First-principles data

1. FeCo3Si2 in C2/m, #12: DFT-PBEsol shortest distance from Co to its first shell of neighbours 2.250 Å, longest distance from Co to its first shell of neighbours 2.825 Å
2. Co3Au3Sn2 in Pm, #6: DFT-PBEsol shortest distance from Co to its first shell of neighbours 2.553 Å, longest distance from Co to its first shell of neighbours 3.415 Å
3. Co5Cu in P2/m, #10: DFT-PBEsol shortest distance from Co to its first shell of neighbours 2.410 Å, longest distance from Co to its first shell of neighbours 2.496 Å
4. Ti3Co2NiSi3 in Cm, #8: DFT-r2SCAN shortest distance from Co to its first shell of neighbours 2.315 Å, longest distance from Co to its first shell of neighbours 2.584 Å